B3 BeS (-2% equibiaxial strain in (001)) was studied in vdW-DF3-opt2, where its strain energy Es equals 6.817 meV/atom and its mean biaxial stress (tension positive) equals -3.713 GPa.
Within AM05, monoclinic InTaO4 (applied [100]–[010] shear of +1.5%) is found to have a strain energy Es of 0.579 meV/atom and a τ_shear of 0.999 GPa.
Within DFT (LDA), ordered Zr0.5Ti0.5Te2 (P2/m, #10) (-1% [001] uniaxial strain) is found to have a strain energy Es of 0.675 meV/atom and a σ_uniaxial (tensile > 0) of -0.828 GPa.
Within PET-OMat-S (machine-learned potential), B20 NiSi (P213) (+4.5% shear strain between [001] and [110]) is found to have a strain energy Es of 3.625 meV/atom and a τ_shear of 2.260 GPa.
Within SevenNet-0 (machine-learned potential), V4CdO10 (Amm2, #38) (+1.5% [001] uniaxial strain) is found to have a strain energy Es of 0.439 meV/atom and a σ_uniaxial (tensile > 0) of 0.603 GPa.
Within PET-OMat-S+D3(BJ) (machine-learned potential), hexagonal SrNiO3 (P6_3/mmc, #194) (+3% [1-100] uniaxial strain) is found to have a strain energy Es of 5.079 meV/atom and a σ_uniaxial (tensile > 0) of 4.455 GPa.
Within N12, D019 Ti3Al (+1% equibiaxial strain in (11-20)) is found to have a strain energy Es of 1.794 meV/atom and a mean biaxial stress (tension positive) of 2.085 GPa.
Ni2AgS4 (P2/m) (-2.4% biaxial strain in the (001) plane) was studied in PET-OMat-S (machine-learned potential), where its strain energy Es equals 7.866 meV/atom and its mean biaxial stress (tension positive) equals -2.940 GPa.